1. (NH4)2TiP4O13 (P-1): r²SCAN+rVV10 mean atomic volume 10 Å³/atom